Simulation summary

compound, system, method, remark, bond length d(O-Si) [Å], oxygen–aluminum bond distance to the adsorbate [Å]
α-cristobalite SiO2(101) with 4.9 Q³ silanols/nm², "surface O atom (bonded to Si, and to Al of the adsorbate; 0.3 Å below the adsorbate-free surface's top heavy atom) beside the adsorbed product of the step O-AlMe2* + H → O-AlMe(CH2)* + H2 (earlier: AlMe3 monomer binds at O-H and loses Me as CH4), coverage 0.61 per nm²", r2SCAN+rVV10, the product may have lower forms, 1.59, 1.74